Task: estimate the BEEF-vdW result for monoclinic HfLi2CaSrSe5 (Cm).
Answer: directionally averaged hole effective mass (harmonic mean) 0.471 m_e

Q: What does WC give for monoclinic SnSi7Ge2 (Cm) (remark: doubtful: it includes the strain energy of another functional's geometry)?
A: The formation energy referenced to the Imm2 phases of SnGe9 and SnSi9 is 13.82 meV/atom.